Within PET-OMat-S (machine-learned potential), Sr₂FeOsO₆ (P4/mmm) is found to have a volume of 12.6 Å³ per atom.
Within r²SCAN, CoNiAl₂ (P2/m) (remark: doubtful: it includes the strain energy of another functional's geometry) is found to have a formation energy of -0.30 eV per atom.
Within GGA-PBEsol, HfZrSi₂O₈ (C222) is found to have a volume of 11.4 Å³ per atom.
HfGeO₄ (hafnium germanate) (Pmmn) (on the lattice of HfZrO4) was studied in B3LYP, where its computed band gap equals 1.91 eV.
InAgO (P4/mmm) (on the lattice of InNaO) was studied in DFT-LDA, where its density of states within about 0.2 eV of the Fermi level equals 0.209 states/eV per atom and its mean Fermi velocity equals 5.766 10⁵ m/s.
An atomically thin sheet of VZrS₄ was studied in GGA-PBEsol, where its formation energy equals -1.15 eV per atom.
Within DFT-LDA, TiMoN (R3m) is found to have a computed band gap of 0.00 eV.
Within GGA-PBEsol, SnZrS₂ (R3̄m) (at 0.5 GPa) is found to have a density of states within about 0.2 eV of the Fermi level of 0.559 states/eV per atom and a mean Fermi velocity of 5.492 10⁵ m/s.
TiSnS₂Se₂ (Cm) (-1.2% uniaxial strain along [100]) was studied in PET-OMat-S (machine-learned potential), where its energy relative to the unstrained cell equals 0.552 meV/atom and its uniaxial stress, positive in tension equals -0.588 GPa.
LaFeSi (P4/nmm) (at 15 GPa) was studied in r²SCAN, where its density of states within about 0.2 eV of the Fermi level equals 0.771 states/eV per atom.
Within GGA-PBE, FeCoNi₂B₄ (Pm) (-1.2% uniaxial strain along [100]) is found to have a lattice constant a of 3.879 Å, a lattice constant b of 3.008 Å, a lattice constant c of 5.411 Å, a density of 7.245 g/cm³, a mean distance to the nearest neighbour of 1.947 Å and a shortest distance from B to its first shell of neighbours of 1.788 Å.
Within GGA-PBEsol, Ir₂Pd₃ (Immm) (+2.4% shear strain between [001] and [100]) is found to have a density of states within about 0.2 eV of the Fermi level of 1.337 states/eV per atom, an energy relative to the unstrained cell of 2.093 meV/atom and a shear stress of 1.951 GPa.
MnInFeO₄ (Imma) was studied in PBE+U, where its volume equals 12.6 Å³ per atom.
LuYAl₂O₆ (P4/mmm) (at 4.5 GPa) was studied in GGA-PBEsol, where its volume equals 9.7 Å³ per atom.
TiMo (R3̄m) (at 1.5 GPa) was studied in GGA-PBE, where its volume equals 16.2 Å³ per atom.
ReAl (P4/mmm) (on the lattice of MnAl) was studied in r2SCAN+rVV10, where its density of states within about 0.2 eV of the Fermi level equals 0.978 states/eV per atom, its mean Fermi velocity equals 5.964 10⁵ m/s, its elastic constant C11 equals 245.8 GPa, its elastic constant C12 equals 381.8 GPa, its elastic constant C13 equals 370.5 GPa and its elastic constant C33 equals 116.0 GPa.
Within AM05, an atomically thin sheet of InGaSeTe (+1.2% biaxial strain in its plane) is found to have a mean electron effective mass of 0.17 electron masses.
PdCrO₂ (C2/m) was studied in GGA-PBEsol, where its lattice constant a equals 4.858 Å, its lattice constant b equals 2.928 Å, its lattice constant c equals 6.262 Å, its density equals 7.324 g/cm³, its mean distance to the nearest neighbour equals 1.964 Å and its β of the conventional cell equals 104.2 °.
Ca₂HfZrO₆ (I4/m) was studied in GGA-PBEsol (remark: doubtful), where its hole mass (harmonic mean over directions) equals 0.800 m_e.
ordered Ge₀.₈₇₅Sn₀.₁₂₅ (P3m1) (+1% biaxial strain in the (0001) plane) was studied in GGA-PBEsol, where its lattice constant a equals 4.128 Å, its lattice constant c equals 13.38 Å, its density equals 5.271 g/cm³, its mean distance to the nearest neighbour equals 2.493 Å, its shortest distance from Ge to its first shell of neighbours equals 2.462 Å and its longest distance from Ge to its first shell of neighbours equals 2.635 Å.
GdRu2Pb2 (I4/mmm) was studied in PET-OMat-S (machine-learned potential), where its volume equals 23.3 Å³ per atom.
Within MACE-MPA-0 (machine-learned potential), Sn2Ge3Si3 (P3m1) is found to have a shear modulus (Hill average) of 28.92 GPa, a Young's modulus (Hill average) of 75.40 GPa, an elastic constant C11 of 103.9 GPa, an elastic constant C12 of 46.91 GPa, an elastic constant C13 of 39.62 GPa and an elastic constant C33 of 115.8 GPa.
Within GGA-PBE, HfO₂ (hafnium dioxide) (P4₂/nmc) (remark: doubtful: it includes the strain energy of another functional's geometry) is found to have a formation energy of -3.40 eV per atom. As measured, HfO2 (phase not stated) has a formation enthalpy of -271.5 kcal/mol, or -3.924 eV/atom (298 K).
Na3SbS4 (I-43m) (+4.5% shear strain between [001] and [110]) was studied in GGA-PBEsol (remark: without LO-TO splitting), where its highest zone-center phonon frequency equals 376 cm⁻¹.
Within r²SCAN, AlGa₂P₃ (I4̄m2) is found to have a hole mass (harmonic mean over directions) of 0.273 m_e.
Within DFT-LDA, InGa₂AlO₆ (R3) is found to have a mean electron effective mass of 0.25 electron masses.
Within MACE-MPA-0 (machine-learned potential), NaHF2 (R-3m) (-1.2% uniaxial strain along [0001]) is found to have an energy relative to the unstrained cell of 0.456 meV/atom and a uniaxial stress, positive in tension of -0.946 GPa.
GaAlN2 (Pmn21) (-1.2% uniaxial strain along [100]) was studied in PET-OMat-S (machine-learned potential), where its energy relative to the unstrained cell equals 1.632 meV/atom and its uniaxial stress, positive in tension equals -3.868 GPa.
Within HSE06@PBE, Al3InN4 (P63mc) (+2% biaxial strain in the (0001) plane) is found to have a computed smallest direct gap of 3.680 eV.
InAu₂As₂P (P3m1) was studied in PET-OMat-S (machine-learned potential), where its formation energy equals 0.11 eV per atom.
Within GGA-PBEsol, Cr₂MnSb₃ (P3̄m1) (-1% biaxial strain in the (0001) plane) is found to have a density of states within about 0.4 eV of the Fermi level of 0.645 states/eV per atom, a spin polarisation near the Fermi level of 4.09 %, a largest spin moment on one atom of 2.719 μB, an energy relative to the unstrained cell of 2.109 meV/atom and a mean in-plane stress, positive in tension of -1.714 GPa.
TaVS₅ (I4mm) (at 8 GPa) was studied in GGA-PBE, where its density of states within about 0.2 eV of the Fermi level equals 0.449 states/eV per atom.